Computed values

With rev-vdW-DF2, we obtain for NaGaP₂Se₃S₃ (P1, no. 1) a calculated band gap E_g of 1.35 eV.

Calculations on Mg₄SSe₂Te (P-4m2, no. 115) (+1.6% axial strain along [110] at fixed cross-section) with r2SCAN+rVV10 yield a calculated band gap E_g of 2.47 eV.

With HSE06, we obtain for CsC (Immm, no. 71) a calculated band gap E_g of 4.08 eV.

Calculations on ZrTiC₂ (P-3m1, no. 164) with HSE06 yield a calculated band gap E_g of 0.00 eV.

Calculations on CdInAlTe4 (I-4) (on the lattice of ZnInAlTe4) with DD-RSH-CAM yield a calculated band gap E_g of 2.06 eV.

With HISS, we obtain for In₃VO₄ (Imm2, no. 44) a calculated band gap E_g of 1.76 eV.

With r2SCAN+SOC, we obtain for Hf₃MoSi₂ (Cmmm, no. 65) a calculated band gap E_g of 0.00 eV.

With HSE06, we obtain for B₇P₂N₃Sb₂ (R3m, no. 160) a calculated band gap E_g of 0.00 eV.

With AM05, we obtain for KNaZrCl₆ (I-4, no. 82) a calculated band gap E_g of 3.65 eV.

Calculations on YPt₂In (Fm-3m, no. 225) (keeping the ScPt₂In lattice) with SCAN yield a calculated band gap E_g of 0.00 eV.

With HSE06, we obtain for Hf₃Ge₃N₈ (R-3m, no. 166) ((11-20) biaxial strain, ε = -1.5%) a calculated band gap E_g of 2.46 eV.

Calculations on TaRuRhCu (Pmmm, no. 47) with HSE06 yield a calculated band gap E_g of 0.00 eV.

Calculations on TiN (Pm-3m) with PBEsol yield a calculated band gap E_g of 0.00 eV. Experiment gives TiN (rock-salt (B1), Fm-3m) a band gap of 0 eV (a metal, no gap).

Calculations on K4InIBr4 (I4/m) with HSE06 yield a calculated band gap E_g of 3.36 eV.

With GW (G0W0@HSE06), we obtain for CaCuTeF (P4/nmm, no. 129) ((001) biaxial strain, ε = +0.75%) a calculated band gap E_g of 2.82 eV.

Calculations on CoMn (Pm-3m, no. 221) with HSEsol yield a calculated band gap E_g of 0.00 eV.

With M11, we obtain for BaZrP₂O₈ (C2/m, no. 12) (keeping the BaGeP₂O₈ lattice) a calculated band gap E_g of 11.86 eV.

With LDA, we obtain for As₂S₃ (Pnma, no. 62) a calculated band gap E_g of 1.02 eV. In the lab, As2S3 (amorphous) shows an optical gap of 2.36 eV (298 K, Tauc gap).

With HSE06, we obtain for Sc₃Cu₂Al (P4/mmm, no. 123) a calculated band gap E_g of 0.00 eV.

Calculations on CaHOF (R3m, no. 160) (under biaxial strain of +1.6% in the (0001) plane, other dimensions fixed) with r2SCAN yield a calculated band gap E_g of 5.34 eV.

Calculations on monoclinic WO3 (P21/c) (+3% uniaxial strain along [010], other dimensions held) with r2SCAN0+SOC yield a calculated band gap E_g of 3.83 eV. When unstrained WO3 (P21/c) is measured, the band gap is 2.7 eV (indirect).

With HISS, we obtain for PbRuTeO6 (P312) (-2% biaxial strain in the (0001) plane) a calculated band gap E_g of 2.83 eV.

Calculations on Ta₃NbAs₄ (C2, no. 5) with HSE06 yield a calculated band gap E_g of 0.00 eV.

With r2SCAN, we obtain for Ca₂La₄Co₃Ni (Cm, no. 8) a calculated band gap E_g of 0.00 eV.

Calculations on Sr2CaMgZn2N4 (Amm2) with LC-ωPBE yield a calculated band gap E_g of 6.04 eV.

Calculations on Au₂Ga₂Sn (P-3m1, no. 164) with r2SCAN yield a calculated band gap E_g of 0.00 eV.

With CAM-B3LYP, we obtain for Ba₂AlTaO₆ (Fm-3m, no. 225) (+1% [001] uniaxial strain) a calculated band gap E_g of 8.29 eV.

With DD-r2SCANH, we obtain for wurtzite BeSe (sheared by +4.5% between the [1-100] and [11-20] axes) a calculated band gap E_g of 4.34 eV. In experiments on unstrained BeSe (F-43m), the band gap is 4.0 eV.

Calculations on Al2ZrN2 (R-3m) (on the lattice of Sc2ZrN2) with HSE06+D3(BJ) yield a calculated band gap E_g of 0.00 eV.

Calculations on ZnTe (P6422) (-0.8% uniaxial strain along [1-100]) with HSEsol yield a calculated band gap E_g of 1.29 eV. When unstrained ZnTe (cubic, F-43m) is measured, the band gap is 2.2 eV (298 K).

With HSE06, we obtain for Bi2SiO5 (Cmc21) (+3.6% shear strain between [001] and [010]) a calculated band gap E_g of 4.01 eV.

With LC-ωPBE, we obtain for AgHg₂InTe₄ (I-42m, no. 121) a calculated band gap E_g of 4.85 eV.